First-principles data

Within transition-state theory on HSE06-D3(BJ)//r2SCAN+rVV10, the reaction O-H* + Ru(tmm)(CO)3 → O-Ru(CO)3(tmm·H)* (Ru(tmm)(CO)3 = tricarbonyl(trimethylenemethane)ruthenium) at a full inhibitor layer of phenol (bound by phenol + OH* → C6H5O* + H2O; 4.1 per nm²), less one molecule per cell, on OH-terminated amorphous SiO2 (4.1 OH nm⁻²) (1.45 nm² surface unit cell, gas-phase pressure of 10 Pa) (remark: not checked against measurements; from a constrained structure, not a true saddle; one patch of a glass that a learned potential made; the product can fall back, so it assumes a further step that takes 1 s; the slab has a lower form; with estimated vibrations) is found to have a log10 of the net rate per site in s⁻¹ at 150 °C, ignoring competing reactions of -32.5, a log10 of the net rate per site in s⁻¹ at 250 °C, ignoring competing reactions of -29.0 and a log10 of the net rate per site in s⁻¹ at 350 °C, ignoring competing reactions of -26.7.

Within transition-state theory on optB88-vdW//r2SCAN+rVV10, the reaction [C3H4F3S]* + Hf(NMe2)4 → NMe2* + [C3H4F3S]Hf(NMe2)3 (Hf(NMe2)4 = tetrakis(dimethylamido)hafnium) at a full inhibitor layer of CF3C2H4SH (bound by CF3C2H4SH → C3H4SF3* + ½ H2; 6.1 per nm²), less one molecule per cell, on clean tungsten (110) surface (1.48 nm² surface unit cell, gas-phase pressure of 10 Pa) (remark: not checked against measurements; an inhibitor lifts off the surface, over an unknown barrier; from a constrained structure, not a true saddle; the reference layer relaxed to a lower form; with estimated vibrations) is found to have a log10[k(250 °C)/s⁻¹] for the adsorbed precursor state reacting of -57.5.

Within optB88-vdW//r2SCAN+rVV10, the reaction MoCl5 → MoCl4* + Cl* at a full inhibitor layer of pinacolborane (bound by HBpin + H* → BC6H12O2* + H2; 2.7 per nm²), less one molecule per cell, on OH-terminated amorphous Al2O3 (7.2 OH nm⁻²) (supercell area of 1.11 nm²) (remark: not checked against measurements; one patch of a glass that a learned potential made; the slab has a lower form) is found to have a ΔE_rxn (separated reactants → adsorbed products) of -0.91 eV.

Within r2SCAN+rVV10, the reaction Mo(CO)6 → Mo(CO)5* + CO* at a full inhibitor layer of trimethoxy(phenyl)silane (bound by SiPh(OMe)3 → SiC8H11O2* + CH3O*; 1.1 per nm²), less one molecule per cell, on clean (100)-oriented TiN surface (supercell area of 1.78 nm²) (remark: not checked against measurements; its electronic state is in doubt) is found to have a ΔE_rxn (separated reactants → adsorbed products) of -2.86 eV.

Trichloro(cyclopentadienyl)hafnium adsorbed on a full inhibitor layer of acetylacetone (enol) (bound by Hacac + OH* → C5H7O2* + H2O; 3.3 per nm²) on OH-terminated amorphous HfO2 (6.7 OH nm⁻²) (supercell area of 1.19 nm²) was studied in ωB97M-V//r2SCAN+rVV10 (remark: not checked against measurements; one patch of a glass that a learned potential made), where its adsorption energy of the intact molecule, negative when bound equals -0.68 eV.

A full inhibitor layer of trimethoxy(propyl)silane (bound by Si(nPr)(OMe)3 + H* → SiC5H13O2* + CH4O) on Co native oxide surface model: wurtzite CoO(0001), 5.7 OH/nm², all bridging (A = 1.40 nm², θ = 2.8 molecules nm⁻²) was studied in optB88-vdW//r2SCAN+rVV10 (remark: r2SCAN+rVV10 missed its lab check on layers' densities and losses; this method nearly closes the oxide's gap), where its mean ΔE_rxn per molecule equals -1.07 eV.

Within transition-state theory on r2SCAN+rVV10, the reaction O-H* + Hf(MeCp)2Me(OMe) → O-Hf(MeCp)2(OMe)* + CH4 (Hf(MeCp)2Me(OMe) = methoxo(methyl)bis(methylcyclopentadienyl)hafnium) on Si(100)-(2×1) with one Si–OH and one Si–H per dimer and all Si–OH sites along the same edge of the row (1.18 nm² surface unit cell, gas-phase pressure of 10 Pa) (remark: this method missed its lab check on sticking probabilities; with estimated vibrations) is found to have a lg(A/s⁻¹) for the forward reaction of the adsorbed reactant, T = 250 °C of 10.7 and a log10[k(250 °C)/s⁻¹] for the adsorbed precursor state reacting of 5.3.

Within transition-state theory on ωB97M-V//r2SCAN+rVV10, the reaction O-H* + HfCp(NMe2)3 → O-Hf(C5H5)(NMe2)2* + HNMe2 (HfCp(NMe2)3 = (cyclopentadienyl)tris(dimethylamido)hafnium) on hexagonal La2O3(0001) surface with a hydroxyl density of 10.0 OH/nm² (1.20 nm² surface unit cell, gas-phase pressure of 10 Pa) (remark: r2SCAN+rVV10 missed its lab check on sticking probabilities; includes a rearrangement of the surface; the slab has a lower form; the surface has many forms, and lower ones may exist) is found to have a log10 of the net rate per site in s⁻¹ at 150 °C, ignoring competing reactions of 4.1, a log10 of the net rate per site in s⁻¹ at 250 °C, ignoring competing reactions of 4.0, a log10 of the net rate per site in s⁻¹ at 350 °C, ignoring competing reactions of 3.0 and a log10 of the net rate per site in s⁻¹ at 450 °C, ignoring competing reactions of 1.8.

Within r2SCAN+rVV10, the reaction Ru(tmm)(CO)3 → Ru(tmm)(CO)2* + CO* (Ru(tmm)(CO)3 = tricarbonyl(trimethylenemethane)ruthenium) at a full inhibitor layer of (dimethylamino)dimethyl(octyl)silane (bound by SiMe2(nOct)(NMe2) → SiC12H28N* + ½ H2; 1.3 per nm²) on bare Cu(111) (1.48 nm² cell) (remark: the inhibitors move aside, over an unknown barrier) is found to have a qB(reacting Ru, TS) from Bader charge analysis of 0.70 e and a qB(reacting C, TS) from Bader charge analysis of 0.72 e.

Tricarbonyl(trimethylenemethane)ruthenium adsorbed on a full inhibitor layer of octylphosphonic acid (bound by OctPO3H2 → PC8H18O3* + ½ H2; 5.7 per nm²) on clean ruthenium (0001) surface (supercell area of 1.57 nm²) was studied in rev-vdW-DF2//r2SCAN+rVV10 (remark: not checked against measurements), where its adsorption energy of the intact molecule, negative when bound equals -0.30 eV.

The reaction MoO2Cl2 → MoO2Cl2* (between the inhibitors) at a full inhibitor layer of hexanethiol (bound by HexSH → C6H13S* + ½ H2; 5.9 per nm²), less one molecule per cell, on clean molybdenum (110) surface (supercell area of 1.54 nm²) was studied in rev-vdW-DF2//r2SCAN+rVV10 (remark: not checked against measurements; the adsorbed precursor is ionized, so this holds only at about one per cell; the inhibitors move aside, over an unknown barrier; the reference layer relaxed to a lower form; the top may be a constrained point on the way into the layer), where its surface reaction barrier starting from the adsorbed state equals 0.71 eV.

The reaction N-H* + HfCl4 → N-HfCl3* + HCl at a full inhibitor layer of pinacolborane (bound by HBpin + H* → BC6H12O2* + H2; 1.7 per nm²), less one molecule per cell, on amorphous Si3N4 film surface with NH2 and NH site densities of 4.3 and 4.3 nm⁻², respectively (1.16 nm² surface unit cell, gas-phase pressure of 10 Pa) was studied in transition-state theory on ωB97M-V//r2SCAN+rVV10 (remark: not checked against measurements; its edge-sharing tetrahedra may be unusually reactive; one patch of a glass that a learned potential made; the slab has a lower form; with estimated vibrations), where its log10 of the net rate per site in s⁻¹ at 150 °C, ignoring competing reactions equals 2.1, its log10 of the net rate per site in s⁻¹ at 250 °C, ignoring competing reactions equals 3.9 and its log10 of the net rate per site in s⁻¹ at 350 °C, ignoring competing reactions equals 4.1.

The reaction Hf(NMe2)4 → Hf(NMe2)3* + NMe2* (Hf(NMe2)4 = tetrakis(dimethylamido)hafnium) at a full inhibitor layer of pyridine (bound by pyridine → C5H4N* + H*; 2.0 per nm²) on native oxide of molybdenum, modeled as amorphous MoO3 with 4.1 OH per nm² (supercell area of 1.46 nm²) was studied in r2SCAN+rVV10 (remark: not checked against measurements; a structure isn't fully relaxed; a surface atom is drawn up, over an unknown barrier; one patch of a glass that a learned potential made), where its ΔE_rxn (separated reactants → adsorbed products) equals -1.74 eV.